Calculated properties

We ran r2SCAN on hexagonal close-packed aluminum ([0001]–[11-20] shear strain: +3.6%) and found that its density of states within about 0.2 eV of the Fermi energy is 0.387 states/eV per atom and its Fermi velocity averaged over the Fermi surface is 14.90 10⁵ m/s.

When Cd2RhAl3 (R-3m) (at 10 GPa) is calculated with BLYP, the density of states within about 0.2 eV of the Fermi energy is 0.330 states/eV per atom.

We ran SCAN on tetragonal NbWPd8 (P4/m, tetragonal) and found that its density of states within about 0.2 eV of the Fermi energy is 0.633 states/eV per atom.

We ran r²SCAN+SOC on orthorhombic Zr2Ag2Mg3Sn (Fmmm, orthorhombic) and found that its density of states within about 0.2 eV of the Fermi energy is 0.567 states/eV per atom.

When Cu3Ni3Sn2 (Pm) (-1.2% biaxial strain in the (010) plane) is calculated with PBEsol, the density of states within about 0.2 eV of the Fermi energy is 0.469 states/eV per atom, the E_strained − E_unstrained is 3.187 meV per atom and the average in-plane stress (σxx + σyy)/2 (tensile > 0) is -3.243 GPa.

We ran PBEsol on trigonal V2TiSi2C5 (P3m1, trigonal) (under biaxial strain of +1% in the (0001) plane) (remark: doubtful: the average over energy may be far from the value at the Fermi level itself, and can even change the other way) and found that its density of states within about 0.2 eV of the Fermi energy is 0.472 states/eV per atom.

We ran LDA on trigonal Fe7Ni2 (P-3m1, trigonal) and found that its density of states within about 0.2 eV of the Fermi energy is 1.210 states/eV per atom, its spin polarization around the Fermi energy is -60.45 % and its largest atomic spin magnetic moment is 2.612 μB.

We ran HISS on monoclinic Ta2Se3 (P2_1/m, monoclinic) (under biaxial strain of -0.75% in the (100) plane) and found that its density of states within about 0.2 eV of the Fermi energy is 0.253 states/eV per atom, its E_strained − E_unstrained is 1.475 meV per atom and its average in-plane stress (σxx + σyy)/2 (tensile > 0) is -1.464 GPa.

We ran r²SCAN+D3(BJ)-ATM on tetragonal CuIn5 (P4/mmm, tetragonal) (remark: doubtful) and found that its density of states within about 0.2 eV of the Fermi energy is 0.435 states/eV per atom.

When hexagonal Ti4ZrC2Se (P-6m2, hexagonal) is calculated with v2-sregTM, the density of states within about 0.2 eV of the Fermi energy is 0.405 states/eV per atom.

When tetragonal CdSnTe2 (P4/mmm, tetragonal) is calculated with r2SCAN, the density of states within about 0.2 eV of the Fermi energy is 0.201 states/eV per atom and the Fermi velocity averaged over the Fermi surface is 6.582 10⁵ m/s.

We ran GAM on tetragonal AgHgCdSiS4 (I-4, tetragonal) and found that its density of states within about 0.2 eV of the Fermi energy is 0.598 states/eV per atom.

When tetragonal K2TlScCl6 (P4/mmm, tetragonal) is calculated with rev-vdW-DF2, the density of states within about 0.2 eV of the Fermi energy is 0.163 states/eV per atom.

We ran rev-vdW-DF2 on rhombohedral InB4P3Sb2 (R3m, rhombohedral) and found that its density of states within about 0.2 eV of the Fermi energy is 0.099 states/eV per atom.

We ran HSE06 on monoclinic Cu4LiAl (C2/m, monoclinic) (uniaxially strained by +1% along [001]) and found that its density of states within about 0.2 eV of the Fermi energy is 0.244 states/eV per atom.

When trigonal Mg6Rh2Pt (P-3m1, trigonal) is calculated with LDA, the density of states within about 0.2 eV of the Fermi energy is 0.304 states/eV per atom.

We ran vdW-DF-cx on rhombohedral Ir3PtCu (R3m, rhombohedral) (2.5 GPa) and found that its density of states within about 0.2 eV of the Fermi energy is 1.131 states/eV per atom.

We ran HSE06 on L12 TiPd3 (remark: doubtful: the average over energy may be far from the value at the Fermi level itself, and can even change the other way) and found that its density of states within about 0.2 eV of the Fermi energy is 0.304 states/eV per atom and its Fermi velocity averaged over the Fermi surface is 3.142 10⁵ m/s.

We ran LDA on orthorhombic Hf4TiPt3 (Cmmm, orthorhombic) (lattice parameters set to Ta4TiPt3 values) and found that its density of states within about 0.2 eV of the Fermi energy is 0.904 states/eV per atom.

When trigonal PtCu2Al3 (P-3m1, trigonal) is calculated with LAK, the density of states within about 0.2 eV of the Fermi energy is 0.202 states/eV per atom.

We ran PBEsol on RbLiIrCl6 (P312) and found that its density of states within about 0.2 eV of the Fermi energy is 0.761 states/eV per atom, its spin polarization around the Fermi energy is -72.81 % and its largest atomic spin magnetic moment is 0.552 μB.

When monoclinic TiMnTe4 (C2/m, monoclinic) (6 GPa) is calculated with optB88-vdW, the density of states within about 0.2 eV of the Fermi energy is 0.513 states/eV per atom, the spin polarization around the Fermi energy is 27.33 % and the largest atomic spin magnetic moment is 3.060 μB.

When monoclinic Fe2Ir4Cu3 (C2/m, monoclinic) is calculated with PBEsol, the density of states within about 0.2 eV of the Fermi energy is 0.920 states/eV per atom, the spin polarization around the Fermi energy is 17.41 % and the largest atomic spin magnetic moment is 2.404 μB.

We ran PBEsol on tetragonal TiCoCu (I4mm, tetragonal) (2.5 GPa) and found that its density of states within about 0.2 eV of the Fermi energy is 0.775 states/eV per atom, its Fermi velocity averaged over the Fermi surface is 2.087 10⁵ m/s, its spin polarization around the Fermi energy is -8.25 % and its largest atomic spin magnetic moment is 0.400 μB.

We ran vdW-DF-C09 on tetragonal In3GaAs4 (I4/mmm, tetragonal) (under biaxial strain of +1.6% in the (001) plane) and found that its density of states within about 0.2 eV of the Fermi energy is 0.577 states/eV per atom.

When tetragonal Sr2Ag2MnO2Se2 (I4/mmm, tetragonal) is calculated with HSE06, the density of states within about 0.2 eV of the Fermi energy is 0.042 states/eV per atom, the spin polarization around the Fermi energy is 31.14 % and the largest atomic spin magnetic moment is 4.270 μB.

We ran r2SCAN on tetragonal Ga8Pb (I4/mmm, tetragonal) (lattice parameters set to Al8Pb values) and found that its density of states within about 0.2 eV of the Fermi energy is 0.363 states/eV per atom.

When trigonal Al3CoNi (P3m1, trigonal) is calculated with GW (G0W0 from PBE), the density of states within about 0.2 eV of the Fermi energy is 0.718 states/eV per atom.

When CoPtPd2Si5 (P3m1) (+3% uniaxial strain along [0001], other dimensions held) is calculated with r²SCAN+SOC, the density of states within about 0.2 eV of the Fermi energy is 0.353 states/eV per atom, the E_strained − E_unstrained is 8.294 meV per atom and the uniaxial stress (tension positive) is 5.604 GPa.

We ran HISS on YScNb3C4 (Cm) (-2.4% biaxial strain in the (001) plane) and found that its density of states within about 0.2 eV of the Fermi energy is 0.217 states/eV per atom.

We ran r2SCAN on tetragonal CeIrAl4Ga2 (P4/mmm, tetragonal) (3 GPa) and found that its density of states within about 0.2 eV of the Fermi energy is 0.664 states/eV per atom.

When orthorhombic Pd5AuBi4 (Immm, orthorhombic) ([010]–[001] shear strain: +2.25%) is calculated with PBEsol, the density of states within about 0.2 eV of the Fermi energy is 0.454 states/eV per atom, the E_strained − E_unstrained is 0.582 meV per atom and the σ_shear is 0.383 GPa.